Compound, System, Theory, Remark, Total adsorption energy of the two co-adsorbed reactants (negative for exothermic adsorption) [eV], E_rxn (non-interacting products minus non-interacting reactants) [eV], Reaction energy from separated reactants to adsorbed products [eV], E_des of the gaseous product [eV]
"SiO2 (amorphous, OH surface density 4.1/nm²)", "etch step (*O)2SiF2 + HF(g) + MeOH(g) → (*O)SiF3 + *OH + CH3OH(g) (HF breaking the Si-O back bond, with MeOH as the proton's relay; once the site has reacted with 1 HF), fourfold-coordinated Si, initially 1.57/1.58 Å from its F neighbors and 1.60/1.61 Å from its O neighbors, 1.61 Å bond dissociates, 1.45 nm² simulation cell", RPBE//r2SCAN+rVV10, "not checked against measurements; one patch of a glass that a learned potential made; one site of one small amorphous model; the surface is metastable, as it has a lower form", -0.75, -0.46, -0.53, 0.07